Simulation summary

r2SCANh predicts that monoclinic zirconium molybdate [C2/c, monoclinic] has a calculated E_gap of 4.18 eV.